First-principles data

MoWS$_{3}$Se (space group No. 12)
functional: rVV10
atomic volume: 19.3 Å³ per atom

ReRb$_{2}$Br$_{6}$ (space group No. 225)
functional: PET-OMat-S (machine-learned potential)
remark: not the ground state
bulk modulus: 10 GPa

TiSi$_{2}$ (space group No. 153), Ni$_\text{Ti}$ defect, site fraction 1/9
functional: LDA
remark: doubtful: it includes the strain energy of another functional's geometry
substitution energy: 1.94 eV

Sn$_{4}$TaTi (space group No. 140), Sn$_\text{i}^{0}$ defect, cell size N$_{atoms}$ = 24
functional: PBEsol
DOS within ~0.4 eV of E$_{F}$: 0.548 states/eV per atom

Zn$_{7}$S$_{6}$Te (space group No. 1)
functional: PBEsol
remark: doubtful: it relaxed to a cell whose proportions differ from the given one's by over 8%
calculated widest DOS gap near the Fermi level E$_{F}$: 1.036 eV
calculated energy gap between occupied and unoccupied states: 1.036 eV

Pd5PtAl2 (space group I4/mmm)
functional: RPA@r2SCAN
E$_{f}$: -0.67 eV/atom

Zn$_{2}$PdNb (space group No. 123)
functional: PET-MAD-S 1.6 (machine-learned potential)
isotropic shear modulus μ (Hill approximation): 38.21 GPa
modulus of elasticity (Hill average): 104.9 GPa
elastic stiffness coefficient c$_{11}$: 196.7 GPa
elastic stiffness coefficient c$_{12}$: 87.07 GPa
elastic stiffness coefficient c$_{13}$: 128.8 GPa
elastic stiffness coefficient c$_{33}$: 151.4 GPa

Ag$_{4}$BaAs$_{2}$(001) slab (space group No. 136), 10.7 Å thick film
functional: vdW-DF2
DOS within ~0.2 eV of E$_{F}$: 0.217 states/eV per atom